Computed values

compound & symmetry & system & method & remark & result \\
\hline
SrNi4ZnP3 & Cmcm & - & r2SCAN & - & E$_{f}$ -0.64 eV atom⁻¹ \\
orthorhombic Co$_{3}$Mn & Immm & (010) slab & r2SCAN & - & surface energy σ 2.40 J/m² \\
NiMo2Cl8 & C2/m & - & r2SCAN+U+rVV10 & - & computed min. direct gap 1.58 eV \\
BiGeRuO7 & P-1 & - & r2SCAN+rVV10 & the magnetic order is undecided & net magnetization 0.10 Bohr magnetons per atom \\
SrSi2 & Pnma & - & r2SCAN & - & net magnetization 0.00 Bohr magnetons per atom \\
monoclinic VNbSrO$_{6}$ & P2$_{1}$/c & - & PET-MAD, harmonic, on a structure that the potential relaxed and DFT didn't & - & lowest Γ-point optical phonon frequency from a machine-learned potential (negative if imaginary) 62 cm⁻¹; maximum phonon frequency at Γ from a machine-learned interatomic potential (no NAC) 996 cm⁻¹; MLIP-predicted frequency of the softest cell-doubling mode (negative for an unstable mode) 35 cm⁻¹; MLIP minimum phonon frequency ω$_{min}$ (negative if imaginary, otherwise 0) 0 cm⁻¹; phonon ω$_{max}$ (MLIP) 996 cm⁻¹; mean phonon frequency ⟨ω⟩ (MLIP) 361 cm⁻¹ \\
orthorhombic GaSc & Cmcm & - & r2SCAN & - & E$_{f}$ -0.68 eV atom⁻¹ \\
monoclinic Fe$_{3}$CoTe$_{4}$ & P2/m & - & r2SCAN & - & volumetric mass density 7.38 g/cm^3; energy relative to competing phases 174 meV per atom; atomisation energy per atom 3.45 eV atom⁻¹; DOS(E$_{F}$) 0.45 per eV per atom \\